crystal, space group, system, method, remark, result, experimental value
Ni4Pt3, Immm, AFM stacking of FM (110) layers, r2SCAN, -, mass density 15.20 g/cm3; mean NN distance 2.573 Å, -
CrLi2F4, C2/m, -, HSE06, -, mass density 2.930 g/cm3; mean NN distance 1.987 Å; unit-cell parameter a 6.112 Å; lattice constant b 8.160 Å; c-axis length 3.261 Å; cell angle beta (conventional cell) 98.55 °, -
Co3Al2Si, P4/mmm, spins alternating (100) planes, PBEsol, -, mass density 6.528 g/cm3; mean NN distance 2.390 Å, -
GaCo2CuTe4, I-42m, -, r2SCAN, not the ground state; doubtful, mass density 6.413 g/cm3; mean NN distance 2.483 Å; unit-cell parameter a 5.860 Å; c-axis length 11.48 Å; average of the 4 shortest interatomic distances from the Co site 2.443 Å, -
K3NbO4, I-42m, -, HSE06, -, mass density 2.598 g/cm3; mean NN distance 2.157 Å; unit-cell parameter a 5.703 Å; c-axis length 10.78 Å; average of the 4 shortest interatomic distances from the K site 2.674 Å, -
CO2 phase I, -, -, r²SCAN+rVV10, -, mass density 1.814 g/cm3; mean NN distance 1.160 Å; minimum C–neighbor distance d_min 1.160 Å, "density = 1.53 g/cm³ (solid, solid)"
Sc4CSeS2, Imma, "Imma ordering, 46% unlike pairs", r2SCAN, -, mass density 4.039 g/cm3; mean NN distance 2.463 Å; unit-cell parameter a 7.203 Å; lattice constant b 7.375 Å; c-axis length 10.37 Å, -
Mo2W3Ni, Amm2, at 8 GPa, PBEsol, -, mass density 15.32 g/cm3; mean NN distance 2.638 Å, -
ZrTe3Se, Ama2, -, r2SCAN, -, mass density 5.962 g/cm3; mean NN distance 2.799 Å; unit-cell parameter a 7.308 Å; lattice constant b 9.395 Å; c-axis length 8.974 Å; average of the 8 shortest interatomic distances from the Zr site 2.953 Å, -
PtRhScMg, P4/nmm, -, r2SCAN, -, mass density 9.497 g/cm3; mean NN distance 2.743 Å, -
S, C2221, -, rev-vdW-DF2, -, mass density 2.208 g/cm3; mean NN distance 1.970 Å; unit-cell parameter a 5.155 Å; lattice constant b 8.182 Å; c-axis length 4.574 Å; average of the 2 shortest interatomic distances from the S site 2.110 Å, S (Fddd): density = 2.04 g/cm³
PbCd2SiP4, I-42m, -, r2SCAN, -, mass density 5.054 g/cm3; mean NN distance 2.383 Å; unit-cell parameter a 5.702 Å; c-axis length 11.80 Å; average of the 4 shortest interatomic distances from the P site 2.507 Å, -
cubic CaSiO3 perovskite, Pm-3m, -2.25% biaxial strain in the (001) plane, HSE06, -, mass density 4.345 g/cm3; mean NN distance 1.905 Å; minimum first-shell coordination distance d_min of Ca 2.467 Å; longest Ca–neighbour distance in the first coordination sphere 2.523 Å; (001) out-of-plane strain 2.122 %, "unstrained CaSiO3 (cubic perovskite, Pm-3m): density = 4.2 g/cm³ (298 K)"
MgNi5As, P4/mmm, -, r2SCAN, -, mass density 7.572 g/cm3; mean NN distance 2.387 Å; unit-cell parameter a 3.634 Å; c-axis length 6.522 Å; average of the 12 shortest interatomic distances from the Mg site 2.575 Å, -
Pb7Si2C3, Cm, -, r2SCAN, -, mass density 8.197 g/cm3; mean NN distance 2.404 Å; unit-cell parameter a 12.83 Å; lattice constant b 3.744 Å; c-axis length 13.65 Å; cell angle beta (conventional cell) 107.6 °, -
FeCr5, Cmmm, -, PBEsol, -, mass density 7.906 g/cm3; mean NN distance 2.419 Å; unit-cell parameter a 3.963 Å; lattice constant b 11.85 Å; c-axis length 2.824 Å; average of the 14 shortest interatomic distances from the Fe site 2.589 Å, -
Cu2Co5, C2/m, -, PBEsol, -, mass density 9.409 g/cm3; mean NN distance 2.439 Å; unit-cell parameter a 7.777 Å; lattice constant b 3.501 Å; c-axis length 5.524 Å; cell angle beta (conventional cell) 98.28 °, -
Pt2VSe3Te3, P31m, -, r²SCAN+D3(BJ), -, mass density 8.434 g/cm3; mean NN distance 2.561 Å; unit-cell parameter a 6.619 Å; c-axis length 5.505 Å; average of the 3 shortest interatomic distances from the V site 2.482 Å, -
CoCuAg, I4mm, at 8 GPa, r2SCAN, -, mass density 10.03 g/cm3; mean NN distance 2.520 Å; average of the 14 shortest interatomic distances from the Ag site 2.809 Å, -
UV2O6, C2/m, -, PBEsol, -, mass density 6.922 g/cm3; mean NN distance 1.929 Å; unit-cell parameter a 9.866 Å; lattice constant b 3.677 Å; c-axis length 6.721 Å; cell angle beta (conventional cell) 120.9 °, -
Pb2SnTiO6, R3m, -, r2SCAN, -, mass density 8.586 g/cm3; unit-cell parameter a 5.687 Å; c-axis length 14.02 Å, -
C2H6Mg, P2_1/c, -, HSE06+D3, -, mass density 1.208 g/cm3; mean NN distance 1.216 Å; unit-cell parameter a 6.760 Å; lattice constant b 7.456 Å; c-axis length 6.525 Å; cell angle beta (conventional cell) 114.7 °, -
NiScNSe, P4/mmm, -, PBEsol, -, mass density 5.871 g/cm3; mean NN distance 2.303 Å; unit-cell parameter a 3.257 Å; c-axis length 5.241 Å; average of the 6 shortest interatomic distances from the Se site 2.409 Å, -
CsMnFeCl6, P-31c, -, r2SCAN, not the ground state, mass density 2.706 g/cm3; mean NN distance 2.534 Å; unit-cell parameter a 6.420 Å; c-axis length 15.70 Å, -